Simulation summary

| compound | symmetry | case | method | band gap by HSE06 with 10% exact exchange [eV] |
|---|---|---|---|---|
| Sr$_{2}$CuCoN$_{2}$ | Pmmm, no. 47 | share: 10 | HSE06 with 10% exact exchange | 0.00 |